Calculations on monoclinic sodium silver gold fluoride (Na3Ag2AuF6) (#12) ((001) biaxial strain, ε = +1.6%) with MS-PBEl yield a ΔE vs. the undeformed cell of 0.587 meV atom⁻¹ and a half-trace of the in-plane stress tensor (compression negative) of 0.604 GPa. With GGA-PBEsol, we obtain for roquesite (CuInS2) ((001) biaxial strain, ε = +1.5%) a ΔE vs. the undeformed cell of 2.020 meV atom⁻¹ and a half-trace of the in-plane stress tensor (compression negative) of 1.047 GPa. Calculations on rhombohedral magnesium zinc selenide (MgZnSe2) (#166) ((0001) biaxial strain, ε = -2%) with r²SCAN yield a ΔE vs. the undeformed cell of 8.060 meV atom⁻¹ and a half-trace of the in-plane stress tensor (compression negative) of -3.349 GPa. Calculations on rhombohedral Ba-Ga compound BaGa (#166) (uniaxial [11-20] strain of +3%, laterally clamped) with HISS yield a ΔE vs. the undeformed cell of 5.805 meV atom⁻¹ and a uniaxial stress (tension positive) of 1.661 GPa. With MS-B86bl, we obtain for orthorhombic gallium aluminum nitride (Ga5AlN6) (#65) ((001) biaxial strain, ε = +1%) a ΔE vs. the undeformed cell of 2.221 meV atom⁻¹ and a half-trace of the in-plane stress tensor (compression negative) of 3.378 GPa. With r²SCAN+SOC, we obtain for orthorhombic tungsten tin oxide (WSnO4) (#52) ((100) biaxial strain, ε = +1.5%) a ΔE vs. the undeformed cell of 3.582 meV atom⁻¹ and a half-trace of the in-plane stress tensor (compression negative) of 2.700 GPa. With PET-OMat-S (machine-learned potential), we obtain for SrCaSb4 (P-1) (+1% biaxial strain in the (001) plane) a ΔE vs. the undeformed cell of 1.329 meV atom⁻¹ and a half-trace of the in-plane stress tensor (compression negative) of 0.683 GPa. With r²SCAN, we obtain for orthorhombic Cu2SiS3 (#36) (under uniaxial strain of -2% in the [100] direction) a ΔE vs. the undeformed cell of 2.396 meV atom⁻¹ and a uniaxial stress (tension positive) of -2.182 GPa. With MACE-MPA-0 (machine-learned potential), we obtain for trigonal cadmium beryllium zinc sulfide (CdBeZn2S4) (#156) ([1-100]–[0001] shear strain: +4.5%) a ΔE vs. the undeformed cell of 2.952 meV atom⁻¹ and a τ of 1.025 GPa. Calculations on c-Zr3N4 ((110)-plane biaxial strain: +1%, cell clamped out of plane) with AM05 yield a ΔE vs. the undeformed cell of 3.503 meV atom⁻¹ and a half-trace of the in-plane stress tensor (compression negative) of 5.328 GPa. Calculations on orthorhombic strontium oxide (SrO2) (#63) (under uniaxial strain of -3% in the [100] direction) with r²SCAN yield a ΔE vs. the undeformed cell of 0.513 meV atom⁻¹ and a uniaxial stress (tension positive) of -0.307 GPa. Calculations on BaSi2 (P4332) (+1.5% uniaxial strain along [001]) with GGA-PBEsol yield a ΔE vs. the undeformed cell of 1.065 meV atom⁻¹ and a uniaxial stress (tension positive) of 0.909 GPa. With r²SCAN, we obtain for C54-TiSi2 (under uniaxial strain of -1.2% in the [001] direction) (remark: doubtful) a ΔE vs. the undeformed cell of 2.575 meV atom⁻¹. With GGA-PBEsol, we obtain for Be2SeTe (I-42d) (+1.5% biaxial strain in the (100) plane) a ΔE vs. the undeformed cell of 3.215 meV atom⁻¹ and a half-trace of the in-plane stress tensor (compression negative) of 1.740 GPa. Calculations on TiF (R-3m) (+2% biaxial strain in the (0001) plane, other dimensions held) with HSE06+D3(BJ) yield a ΔE vs. the undeformed cell of 10.16 meV atom⁻¹ and a half-trace of the in-plane stress tensor (compression negative) of 6.298 GPa. With MACE-MPA-0 (machine-learned potential), we obtain for tetragonal Mg4GeSe5 (#87) ((001) biaxial strain, ε = +0.5%) a ΔE vs. the undeformed cell of 0.451 meV atom⁻¹ and a half-trace of the in-plane stress tensor (compression negative) of 0.667 GPa. With r²SCAN, we obtain for Sr3Ca3GeO8 (C2/m) (-1.5% biaxial strain in the (001) plane) a ΔE vs. the undeformed cell of 5.347 meV atom⁻¹ and a half-trace of the in-plane stress tensor (compression negative) of -3.863 GPa. With r²SCAN, we obtain for tetragonal lead tin selenide (PbSnSe2) (#123) ((001) biaxial strain, ε = -0.8%) a ΔE vs. the undeformed cell of 1.617 meV atom⁻¹ and a half-trace of the in-plane stress tensor (compression negative) of -1.172 GPa. Calculations on orthorhombic CsPSSe2 (#71) (under uniaxial strain of -1.6% in the [100] direction) with PET-OMAD-S (machine-learned potential) yield a ΔE vs. the undeformed cell of 0.761 meV atom⁻¹ and a uniaxial stress (tension positive) of -0.515 GPa. Calculations on PdAl2 (Fm-3m) (+3.6% biaxial strain in the (001) plane, other dimensions held) with PET-MAD-S 1.6 (machine-learned potential) yield a ΔE vs. the undeformed cell of 31.61 meV atom⁻¹ and a half-trace of the in-plane stress tensor (compression negative) of 7.563 GPa. Calculations on zircon-type LuVO4 (I41/amd) (+1.6% biaxial strain in the (001) plane) with SevenNet-0+D3(BJ) (machine-learned potential) yield a ΔE vs. the undeformed cell of 4.954 meV atom⁻¹ and a half-trace of the in-plane stress tensor (compression negative) of 3.756 GPa. Calculations on chalcopyrite AgGaSe2 (#122) (under uniaxial strain of +2.4% in the [110] direction) with optB86b-vdW yield a ΔE vs. the undeformed cell of 2.079 meV atom⁻¹ and a uniaxial stress (tension positive) of 1.117 GPa. With GGA-PBEsol, we obtain for tetragonal magnesium cadmium mercury selenide (MgCd2HgSe4) (#121) ((001) biaxial strain, ε = +1.2%) a ΔE vs. the undeformed cell of 1.005 meV atom⁻¹ and a half-trace of the in-plane stress tensor (compression negative) of 0.479 GPa. With PET-MAD-S 1.6+D3(BJ) (machine-learned potential), we obtain for YTeBr (Pmmn) (+2% biaxial strain in the (001) plane) a ΔE vs. the undeformed cell of 6.997 meV atom⁻¹ and a half-trace of the in-plane stress tensor (compression negative) of 1.566 GPa.